DFT results

Within r2SCAN, a neutral Cr-on-Mn antisite in MnCr2Se4 (Fd-3m) (28-atom cell, from the pure elements) is found to have an energy of formation of 0.83 eV.